First-principles data

theta-alumina(110) surface, 11.4 Å film by PBE → average nearest-neighbor distance 1.773 angstrom, extent of the slab's atomic coordinates along the surface normal 10.86 angstrom, shortest interatomic contact 1.730 angstrom
rock-salt lanthanum monoselenide(110) surface (Fm-3m), 12.8 Å film by r2SCAN → average nearest-neighbor distance 2.993 angstrom, extent of the slab's atomic coordinates along the surface normal 10.90 angstrom, shortest interatomic contact 2.909 angstrom
orthorhombic sodium selenate (Na2SeO4) (Fddd), (010) slab, 7.8 Å film by r2SCAN → average nearest-neighbor distance 1.834 angstrom, extent of the slab's atomic coordinates along the surface normal 6.985 angstrom, shortest interatomic contact 1.638 angstrom
trigonal AlGaInN3(11-20) surface (P3m1), 6.6 Å film by PBE → average nearest-neighbor distance 1.909 angstrom, extent of the slab's atomic coordinates along the surface normal 5.438 angstrom, shortest interatomic contact 1.817 angstrom
monoclinic Al3Ga2As3Sb2(010) surface (Cm), 4.2 Å film by PBE → average nearest-neighbor distance 2.477 angstrom, extent of the slab's atomic coordinates along the surface normal 2.962 angstrom, shortest interatomic contact 2.420 angstrom
hexagonal ReNbSi(10-10) surface (P-62m), 6.0 Å film by PBE → average nearest-neighbor distance 2.531 angstrom, extent of the slab's atomic coordinates along the surface normal 4.355 angstrom, shortest interatomic contact 2.372 angstrom
trigonal Al2Ti4CN(10-10) surface (P-3m1), 5.2 Å film by PBEsol → average nearest-neighbor distance 2.198 angstrom, extent of the slab's atomic coordinates along the surface normal 5.804 angstrom, shortest interatomic contact 1.997 angstrom
pyrolusite (manganese dioxide), (100) slab, 8.9 Å film by PBE (remark: not the ground state) → average nearest-neighbor distance 1.851 angstrom, extent of the slab's atomic coordinates along the surface normal 8.516 angstrom, shortest interatomic contact 1.824 angstrom
YLiSi (P-62m), (10-10) surface, 18.0 Å film by PBEsol → average nearest-neighbor distance 2.743 angstrom, extent of the slab's atomic coordinates along the surface normal 16.83 angstrom, shortest interatomic contact 2.629 angstrom
2H-molybdenum ditelluride (P6_3/mmc), nanosheet, 1 layer by rev-vdW-DF2 → average nearest-neighbor distance 2.729 angstrom, vertical height h between the lowest and highest atoms 3.629 angstrom, lattice constant a 3.530 angstrom
orthorhombic Sn4Ir(110) surface (Ccce), 8.5 Å film by PBE → average nearest-neighbor distance 2.692 angstrom, extent of the slab's atomic coordinates along the surface normal 7.534 angstrom, shortest interatomic contact 2.664 angstrom
TiOBr (Pmmn), sheet, 2 layers by r2SCAN+rVV10 → average nearest-neighbor distance 2.197 angstrom, vertical height h between the lowest and highest atoms 13.19 angstrom, mean interlayer spacing ⟨d⟩ 8.011 angstrom